{"formula": "the aqueous cleavage of the Si-N bond of SiH(NH2)2-NHSiH3 (a cluster model of hydrogen-rich nitride or polysilazane) by H3PO4", "case": "3 further explicit waters, etchant at 1 mol/L, an alternative to the lowest path found, associative path", "xc": "r2SCAN-D4/SMD//B3LYP-D4", "remark": "this method missed its lab check; ωB97M-V's Si-N barriers are far below those from measured etch rates", "Gibbs free energy of activation ΔG‡ at 25 °C for the greatest climb from the reactants or any previously reached minimum [kJ mol⁻¹]": 31.6}
{"formula": "α-gallium nitride", "case": "defect pair of a vacant N site and O on the N site, in its lowest form at each charge", "xc": "HSE06", "remark": "the pair may not be bound; not checked against measurements", "algebraically smallest eigenvalue of Pij, the elastic dipole tensor, in the +2 charge state with EF at the valence-band edge (positive if the crystal expands) [eV]": -2.5, "intermediate principal value of the elastic dipole tensor (positive = expansive) for charge state +2, Fermi level at the VBM [eV]": 1.6, "largest principal elastic dipole component, q = +2, Fermi level referenced to and set at the VBM (positive sign for lattice dilation) [eV]": 3.8}